First-principles data

finite-field PBEsol predicts that those unreacted O-H bonds that were held in place (1 per cell) around the step O-H* + AlMe3 → O-AlMe2* + CH4 on amorphous InGaZnO4 with 6.9 OH per nm² (1.2 nm² cell) (remark: not checked against measurements; one small patch, and a learned potential made the glass; each bond is taken as a local mode) has a summed infrared intensity of their stretches (before the step, field normal to the surface) of 16 km/mol.
HSE06 on r2SCAN geometries gives an O atom (bonded to 1 In, 1 Ga and 2 Zn at 1.91 to 2.39 Å) in amorphous In-Ga-Zn oxide (In:Ga:Zn = 1:2:1) (defect-free, quenched sample 5) (remark: such values missed their lab check; a learned potential made the glass) a quadrupole coupling C_Q of ¹⁷O of 4.82 MHz.